compound & space group & system & theory & result & experiment \\
\hline
LiCo(CN2)2 & P-3m1 & no spin & r²SCAN & mass density 3.23 g/cc; cohesive energy (E$_{coh}$) 5.25 eV/atom & - \\
Mg5V3O8 & C2 & - & r²SCAN+U & mass density 4.35 g/cc & - \\
SnRhNd & P$\bar{6}$2m & - & PBE & mass density 8.96 g/cc; energy relative to the most stable decomposition products -68 meV per atom; electronic density of states at the Fermi level N(E$_{F}$) 0.86 per eV per atom & - \\
HfMnF$_{6}$ & Fm$\bar{3}$m & - & r²SCAN & mass density 4.17 g/cc; energy relative to the most stable decomposition products 1 meV per atom; cohesive energy (E$_{coh}$) 5.49 eV/atom & density 4.25 g/cm³ (X-ray density, X-ray powder diffraction) \\
Cs2Os2O9 & Cm & - & r²SCAN & mass density 4.14 g/cc; cohesive energy (E$_{coh}$) 4.63 eV/atom & - \\
YGdN$_{2}$ & R$\bar{3}$m & - & r²SCAN & mass density 7.57 g/cc; energy relative to the most stable decomposition products 3 meV per atom; cohesive energy (E$_{coh}$) 6.30 eV/atom; electronic density of states at the Fermi level N(E$_{F}$) 0.01 per eV per atom & - \\
CsBi2F7 & C2/m & - & r²SCAN & mass density 5.83 g/cc; energy relative to the most stable decomposition products 18 meV per atom; cohesive energy (E$_{coh}$) 3.84 eV/atom & - \\
Zn2WTe2Cl4 & R3m & - & r²SCAN+rVV10 & mass density 5.77 g/cc; energy relative to the most stable decomposition products 26 meV per atom; cohesive energy (E$_{coh}$) 3.38 eV/atom & - \\
Pt$_{2}$PaY & Fm$\bar{3}$m & - & r²SCAN & mass density 13.66 g/cc; energy relative to the most stable decomposition products 257 meV per atom; cohesive energy (E$_{coh}$) 6.42 eV/atom; electronic density of states at the Fermi level N(E$_{F}$) 1.18 per eV per atom & - \\
ZrSnCl6 & R-3 & - & r²SCAN & mass density 3.13 g/cc; energy relative to the most stable decomposition products 20 meV per atom; cohesive energy (E$_{coh}$) 3.82 eV/atom & - \\
FeSbO$_{4}$ & Cmmm & - & r²SCAN & mass density 6.03 g/cc; energy relative to the most stable decomposition products 7 meV per atom; cohesive energy (E$_{coh}$) 4.70 eV/atom & FeSbO4 (rutile, P42/mnm): density 6 g/cm³ (powder) \\
LaBi2O4Br & P4/mmm & - & r²SCAN+rVV10 & mass density 7.99 g/cc; energy relative to the most stable decomposition products -72 meV per atom; cohesive energy (E$_{coh}$) 4.95 eV/atom & - \\
Zr$_{3}$Mg$_{7}$As$_{4}$Se$_{6}$ & R3m & - & r²SCAN+rVV10 & mass density 4.96 g/cc; energy relative to the most stable decomposition products 21 meV per atom; cohesive energy (E$_{coh}$) 4.29 eV/atom; electronic density of states at the Fermi level N(E$_{F}$) 0.15 per eV per atom & - \\
Sn$_{2}$AgNa$_{2}$ & I4$_{1}$/a & - & r²SCAN & mass density 5.45 g/cc; energy relative to the most stable decomposition products 81 meV per atom; cohesive energy (E$_{coh}$) 2.44 eV/atom; electronic density of states at the Fermi level N(E$_{F}$) 0.27 per eV per atom & - \\
Sb$_{2}$TeI & R$\bar{3}$m & - & r²SCAN+rVV10 & mass density 5.76 g/cc; energy relative to the most stable decomposition products 25 meV per atom; cohesive energy (E$_{coh}$) 2.56 eV/atom & - \\
RuV$_{2}$B$_{2}$ & Cmmm & - & r²SCAN & mass density 7.52 g/cc; energy relative to the most stable decomposition products 12 meV per atom; cohesive energy (E$_{coh}$) 6.33 eV/atom; electronic density of states at the Fermi level N(E$_{F}$) 0.61 per eV per atom & - \\